Calculated properties

r²SCAN+rVV10 gives MgGaBi (Pnma) a ρλ product along the least favorable axis of 69.2 ×10⁻¹⁶ Ω m².
r²SCAN+rVV10 predicts that Ba4LaSe5 (I4/mmm) has a small-sphere absorption in water over the 400–700 nm range of 1.5 μm²/μm³ and a small-sphere absorption in water over the 700–1350 nm range of 7.5 μm²/μm³.
r²SCAN shifted to the HSE06 gap predicts that Cu2HgSiSe2S2 (Fmm2) has a calculated absorption onset relative to the band gap of 0.05 eV, a direct absorption onset at α = 10 μm⁻¹ of 2.26 eV, a direct-transition absorption coefficient α(589 nm) of 8.6 per μm and an ideal solar cell efficiency η (thickness L = 0.5 μm, direct absorption) of 31.8 %.
DFT-HSE06 gives K3Y2US6 (C2/m) a calculated minimum direct band gap of 1.04 eV.
r²SCAN+rVV10 gives HgSiPH (P3m1) a me* of 0.23 m_e.
DFT-r2SCAN gives LaBi2O6 (P-31m) a spectral width of the indefinite-permittivity range of 0.27 eV and an average interband ε₂ between 800 and 2500 nm of 0.72.
DFT-r2SCAN gives Ho2Pt (Pnma) a mean Bader basin volume V_Bader of Ho of 18.4 Å^3 and a mean Bader basin volume V_Bader of Pt of 36.0 Å^3.
DFT-r2SCAN gives HfTiCoRh (F-43m) a mean atomic volume of 15.5 Å^3/atom.